When monoclinic FeRhAs [P21/m, no. 11] is calculated with r2SCAN, the ρλ along the worst axis is 54.5 ×10⁻¹⁶ Ω m². When tetragonal ordered Mn3Ge0.5Si0.5 [P4/mmm, no. 123] is calculated with r2SCAN, the ρλ along the worst axis is 19.5 ×10⁻¹⁶ Ω m² and the current spin polarization is -50 %. When orthorhombic CaLa2Se3 [Immm, no. 71] is calculated with r2SCAN+rVV10, the ρλ along the worst axis is 27.8 ×10⁻¹⁶ Ω m². We ran r2SCAN on tetragonal Ta2Mo [I4/mmm, no. 139] and found that its ρλ along the worst axis is 11.9 ×10⁻¹⁶ Ω m². When monoclinic Ta5VC6 [C2/m, no. 12] is calculated with r2SCAN, the ρλ along the worst axis is 20.3 ×10⁻¹⁶ Ω m². When monoclinic Tl3AgMn2Se6 [C2/m, no. 12] is calculated with r2SCAN, the ρλ along the worst axis is 33.3 ×10⁻¹⁶ Ω m² and the current spin polarization is 62 %. When La2FeC2 [C2/m] is calculated with r2SCAN, the ρλ along the worst axis is 76.1 ×10⁻¹⁶ Ω m². When GdCoIn5 [P4/mmm] is calculated with r2SCAN, the ρλ along the worst axis is 29.8 ×10⁻¹⁶ Ω m².